Simulation summary

With DFT-HSE06, we obtain for an atomically thin sheet of TlI-type TlBr (2 ML) an ionisation energy of 5.61 eV.
Calculations on a (10-10) film of RbVBr3 (about 13 Å thick) with DFT-r2SCAN yield an ionisation energy of 3.33 eV.
With DFT-PBEsol, we obtain for hexagonal perovskite NiBaO₃ (112̄0) (8.4 Å film) an ionisation energy of 4.87 eV.
Calculations on Pb$_4$GeTe$_5$ (110) (I4) (film thickness 21.3 Å) with DFT-PBEsol yield an ionisation energy of 4.45 eV.
Calculations on CuCo$_2$As$_2$O$_8$ (001) (P$\bar{1}$) (film thickness 12.4 Å) with DFT-HSE06 yield an ionisation energy of 8.02 eV.
Calculations on Sr$_2$RuH$_6$ (110) (Fm$\bar{3}$m) (film thickness 10.6 Å) with DFT-r2SCAN yield an ionisation energy of 3.98 eV.
Calculations on an atomically thin sheet of CaOBr (C2/m) (2 ML) with DFT-PBEsol yield an ionisation energy of 7.42 eV.
Calculations on the (010) surface of MgHgZnS3 (Imm2) (8.0 Å film) with DFT-r2SCAN yield an ionisation energy of 6.00 eV.
Calculations on MgZnO$_2$ (100) (Pmma) (film thickness 6.4 Å) with r²SCAN+D4 yield an ionisation energy of 5.27 eV.
With DFT-r2SCAN, we obtain for Pb$_3$CdSeTe$_3$ (010) (Cm) (film thickness 8.8 Å) an ionisation energy of 5.04 eV.
Calculations on the (100) surface of Cs2NiCl5 (I4mm) (10.8 Å film) with DFT-r2SCAN yield an ionisation energy of 6.69 eV.
Calculations on KTaO$_3$ (110) (C2/c) (film thickness 7.8 Å) with DFT-PBEsol yield an ionisation energy of 5.13 eV.